Q: What does r2SCAN+U give for Ni5(SeO3)4Br2 in P-1?
A: The formation enthalpy is -1.04 eV atom⁻¹.

Q: What does r2SCAN+rVV10 give for ZrCoIn in P6̄2m?
A: The volume is 17.5 Å^3/atom.

Task: estimate the DD-r2SCANH with spin-orbit coupling result for spinel CdRh₂O₄.
Answer: E_g^dir − E_g (DD-r2SCANH) 0.00 eV

Q: What does r2SCAN+rVV10 give for MgSb₂Te₄ in R3̄m?
A: The mass per unit volume is 5.92 g/cm^3, the E_hull (compound itself excluded from the hull) is 14 meV/atom and the cohesion energy is 2.86 eV atom⁻¹.

Task: estimate the HSEsol result for Cu₈Mg₄Ge₄Te₁₅Cl in Cm.
Answer: mass per unit volume 5.34 g/cm^3 and E_hull (compound itself excluded from the hull) 61 meV/atom

Q: What does r2SCAN+rVV10 give for ScPtSi in Pnma?
A: The mass per unit volume is 9.03 g/cm^3, the E_hull (compound itself excluded from the hull) is -55 meV/atom, the cohesion energy is 6.32 eV atom⁻¹ and the electronic density of states at the Fermi level N(E_F) is 0.35 per eV per atom.

Task: estimate the G₀W₀@r2SCAN (with r2SCAN's spin-orbit coupling added) result for RbInH₂ in Cmcm.
Answer: minimum vertical band gap from one-shot GW with spin-orbit coupling 2.03 eV and lowest direct bandgap relative to the fundamental bandgap (one-shot GW with spin-orbit interaction) 0.03 eV

Q: What does r2SCAN meta-GGA give for V2Ru3Si in Cmmm?
A: The magnetization M is 0.27 μB/atom.

Q: What does r2SCAN meta-GGA give for a (110)-oriented Mg₄TiN₄ surface in Cmcm?
A: The semilocal IP is 3.75 eV and the electron affinity χ from a semilocal functional is 1.21 eV.

Task: estimate the r2SCAN meta-GGA result for Sc₆SbS₄ in Cmcm.
Answer: volume 19.4 Å^3/atom

Task: estimate the r2SCAN meta-GGA result for a (0001)-oriented LiPrP surface in P6₃/mmc.
Answer: CH₄ adsorption energy ΔE_ads in the molecular state from r2SCAN -0.14 eV

Q: What does HSE06 hybrid DFT give for CdC₄N₂H₁₄Br₄ in P2₁/c?
A: The calculated electronic band gap is 3.95 eV.

Task: estimate the PET-MAD, by classical dynamics result for ordered Hg₀.₇₅Cd₀.₂₅Te in P4̄3m (element: Hg, temperature: 700, vacancies: 2) (remark: an upper limit).
Answer: base-10 logarithm of the mercury tracer diffusivity D* (or its upper bound) at 700 K and 2% vacancies on the Hg sublattice, by MD using a universal MLIP -8.26 cm²/s

Task: estimate the r2SCAN+rVV10 result for BiInS₂ in P2₁/m.
Answer: formation enthalpy -0.56 eV atom⁻¹

Task: estimate the r2SCAN meta-GGA result for perovskite-type YRh3B in Pm-3m (remark: the magnetic order is undecided).
Answer: maximum on-site magnetic moment 0.19 μ_B, magnetization 0.09 T, absolute spin polarisation at the Fermi level 3 % and min(E_non-FM) − E_FM 2 meV per magnetic atom

Task: estimate the r2SCAN+rVV10 result for HgCd3Se4 in P-43m.
Answer: modulus of elasticity in shear 14 GPa and Young's modulus 38 GPa